DFT results

Formula  Case  Method  Remark  Result
adsorbate-free Mo(110)  surface Mo atom (bonded to 10 Mo, and to C and F of the adsorbate; level with the adsorbate-free surface's top heavy atom; one of 3 alike) beside reacted hexafluorobutadiene (split into C4F4 (on Mo) and 2 × F (on Mo)), 0.89 nm⁻² coverage  PBEsol ΔSCF on r²SCAN+rVV10 geometries  its lab check passed, but had no case like this; other products may be lower  core-level Mo 3d5/2 binding energy (from the Fermi level, calibrated to one measured line) 227.86 eV; core-level Mo 3d5/2 binding-energy shift (relative to the substrate's own line) -0.04 eV
monoclinic HfO2(010) between Mo(110) electrodes  Mo atom (bonded to 13 Mo at 2.54 to 3.25 Å; 2.2 Å into the electrode from the electrode's outer plane) in a stack  LAK ΔSCF on r²SCAN geometries  atoms' shifts narrowly missed their lab check; one small model of the interface  core-level Mo 3d5/2 binding energy (from the Fermi level, calibrated to one measured line) 228.17 eV; core-level Mo 3d binding-energy shift (relative to the mean line inside the electrode) -0.01 eV